amorphous SiO2 with 4.1 OH per nm², reaction O-H* + HfCl4 → O-HfCl3* + HCl (first ligand exchange), 1.45 nm² cell by rev-vdW-DF2//r²SCAN+rVV10 (remark: r2SCAN+rVV10 missed its lab check on barriers; one patch of a glass that a learned potential made; the reference surface relaxed to a lower form) -> activation barrier (from the adsorbed state) 0.58 eV, transition-state energy (relative to the separated reactants) -0.44 eV, reverse barrier (from the adsorbed products) 0.26 eV, overall barrier (largest rise from any state to a later one, desorption included) 0.61 eV
OH-covered amorphous InGaZnO4 (6.9 nm⁻²), etch step *In + *OH + HF(g) → *In-F + H2O(g) (HF turning OH into H2O, with its F going to In), simulation cell with a 1.16 nm² cross-section parallel to the surface by ωB97M-V//r²SCAN+rVV10 (remark: not checked against measurements; a higher saddle may lie on the way; one patch of a glass that a learned potential made; the saddle covers only a later part of the step; the surface is metastable, as it has a lower form) -> activation barrier (from the start of the path) 0.00 eV, transition-state energy (relative to the separated reactants) -0.90 eV, overall barrier (largest rise from any state to a later one, desorption included) 0.59 eV
H-covered Si0.5Ge0.5(100)-(2×1) in which both atoms of every dimer carry one H each, reaction aniline → NHPh* + H* (by N-H scission, opening one of the surface's Si-Ge bonds), cell footprint 1.22 nm² by r²SCAN+rVV10 (remark: this method missed its lab check on barriers; one random arrangement of the alloy) -> activation barrier (from the adsorbed state) 0.90 eV, transition-state energy (relative to the separated reactants) 0.50 eV
β-Si3N4(0001) surface terminated with 6.0 OH nm⁻² and 6.0 NH nm⁻², reaction O-H* + HfCp(OMe)3 → O-Hf(OMe)3* + CpH (HfCp(OMe)3 = (cyclopentadienyl)trimethoxohafnium), cell footprint 1.50 nm² by HSE06-D3(BJ)//r²SCAN+rVV10 (remark: r2SCAN+rVV10 missed its lab check on barriers; a higher saddle may lie on the way; the slab has a lower form) -> activation barrier (from the adsorbed state) 1.13 eV, transition-state energy (relative to the separated reactants) -0.08 eV
a-Al2SiO5, reaction Si-O + H2O → Si-OH + H-O of one molecule with one Si-O bond, 3 typical bonds, averaged by r²SCAN on r²SCAN+rVV10 geometries (remark: barely checked against measurements; a learned potential made the glass; probably about 0.2 eV too low, to judge by coupled cluster on molecules; the search is unsure in glasses with a metal; at some sites the attacked bond doesn't fully break; includes the molecule's move from another atom, where it may react more easily; at some sites a higher saddle may lie on the way) -> activation barrier (from the molecule's lowest state beside the bond) 2.36 eV
m-HfO2(-111) surface with mixed hydroxylation, 2.3 bridging and 2.3 terminal OH per nm², reaction O-H* + Ir(acac)3 → O-Ir(acac)2* + Hacac (first ligand exchange), cell cross-section 1.31 nm² parallel to the surface by r²SCAN+rVV10 (remark: this method missed its lab check on barriers; crowded by its periodic images) -> activation barrier (from the adsorbed state) 1.68 eV, reverse barrier (from the adsorbed state) 2.57 eV
Mo(110) with a terrace Cl coverage of 5.4 nm⁻², etch step *MoO2Cl + *Cl → MoO2Cl2(g) (the Mo is an adatom, and takes Cl from the terrace), simulation cell with a 1.12 nm² cross-section parallel to the surface by r²SCAN+rVV10 (remark: not checked against measurements) -> activation barrier (from the start of the path) 0.13 eV, reverse barrier (from the adsorbed products) 0.17 eV, overall barrier (largest rise from any state to a later one, desorption included) 5.00 eV
H-covered Si(001)-2×1, strained by +3.0% in its plane, reaction H* + H* → H2(g) (recombinative desorption) with one atom from each of two neighbouring top atoms that aren't dimerised (SiH-H and SiH-H), cell cross-section 2.51 nm² parallel to the surface by r²SCAN+rVV10 (remark: this method missed its lab check on barriers; a lower path may exist) -> activation barrier 2.69 eV, reverse barrier (from the adsorbed products) 2.43 eV
H-covered Si0.75Ge0.25(001)-2×1, reaction H* + H* → H2(g) (recombinative desorption) at neighbouring atoms of two dimers in one row (Si-H and Si-H), 2.41 nm² cell by ωB97M-V//r²SCAN+rVV10 (remark: r2SCAN+rVV10 missed its lab check on barriers; one random arrangement of the alloy) -> activation barrier 2.84 eV, reverse barrier (from the adsorbed products) 0.16 eV, overall barrier (largest rise from any state to a later one, desorption included) 2.84 eV
bare (10-10)-oriented wurtzite ZnO substrate, reaction Hf(NMe2)4 → Hf(NMe2)3* + NMe2* (dissociative adsorption), cell cross-section 1.34 nm² parallel to the surface by HSE06-D3(BJ)//r²SCAN+rVV10 (remark: r2SCAN+rVV10 missed its lab check on barriers; a higher saddle may lie on the way; crowded by its periodic images; the saddle covers only a later part of the step) -> activation barrier (from the adsorbed state) 0.15 eV, transition-state energy (relative to the separated reactants) -3.71 eV, reverse barrier 0.11 eV
bare Ru(0001) slab, reaction C6H18NSi2* + H2O → SiMe3(NHSiMe3) + OH* at a full inhibitor layer of hexamethyldisilazane (bound by SiMe3(NHSiMe3) → Si2C6H18N* + ½ H2; 1.9 per nm²), cell footprint 1.57 nm² by optB88-vdW//r²SCAN+rVV10 (remark: r2SCAN+rVV10 missed its lab check on layers' densities and losses) -> activation barrier (from the adsorbed state) 0.85 eV, transition-state energy (relative to the separated reactants) 0.36 eV, largest barrier from a minimum on the path itself 1.04 eV, reaction energy (from the separated reactants to the adsorbed products) -0.34 eV, reaction energy (from the separated reactants to the separated products) 0.74 eV, desorption energy of the gaseous product 1.08 eV
P-doped amorphous SiO2 (PSG) with eight Si atoms for every P atom (simulation cell Si32P4O74), reaction P-O + H2O → P-OH + H-O of one molecule with one P-O bond, for the bond that gave the lowest TS in the search by r²SCAN on r²SCAN+rVV10 geometries (remark: barely checked against measurements; the glass is a bond-switching model; probably about 0.2 eV too low, to judge by coupled cluster on molecules; a higher saddle may lie on the way; the H passes by way of another atom) -> activation barrier (from the molecule's lowest state beside the bond) 1.28 eV
otherwise hydrogen-passivated GaN(0001) with an in-plane strain of +3.0%, reaction CH3* + H* → CH4(g) (recombinative desorption) at two neighbouring top atoms (Ga-CH3 and Ga-H), θ_H = 0.75 ML, cell area 1.11 nm² by HSE06-D3(BJ)//r²SCAN+rVV10 (remark: r2SCAN+rVV10 missed its lab check on barriers) -> activation barrier 2.62 eV, reverse barrier (from the adsorbed products) 0.76 eV
amorphous Al2O3 with 7.2×10¹⁴ OH/cm², reaction SiMe2(NMe2)2 → SiMe2(NMe2)* + NMe2* (SiMe2(NMe2)2 = bis(dimethylamino)dimethylsilane), cell footprint 1.11 nm² by HSE06-D3(BJ)//r²SCAN+rVV10 (remark: r2SCAN+rVV10 missed its lab check on barriers; one patch of a glass that a learned potential made; other bonds change too; the saddle covers only part of the step; the slab has a lower form) -> activation barrier (from the adsorbed state) 1.74 eV, transition-state energy (relative to the separated reactants) 0.34 eV
a-WO3 with 4.1 OH/nm² (W native oxide model), reaction O-H* + Ru(cymene)(chd) → O-Ru(chd)(cymene·H)* (Ru(cymene)(chd) = (1,3-cyclohexadiene)(p-cymene)ruthenium), cell footprint 1.46 nm² by optB88-vdW//r²SCAN+rVV10 (remark: r2SCAN+rVV10 missed its lab check on barriers; a lower path may exist; an electron probably moves on adsorption; one patch of a glass that a learned potential made; the adsorbed molecule is an ion) -> activation barrier (from the adsorbed state) 1.87 eV
α-AlF3(01-12) at its fivefold site, ligand transfer F* + SiCl2(CH3)2 → Cl* + SiFCl(CH3)2, which hands Cl to a top Al atom (originally bonded to 5 F), 1.92 nm² cell by rev-vdW-DF2//r²SCAN+rVV10 (remark: r2SCAN+rVV10 missed its lab check on barriers) -> activation barrier (from the adsorbed state) 0.36 eV, transition-state energy (relative to the separated reactants) -0.49 eV, reverse barrier (from the adsorbed products) 0.39 eV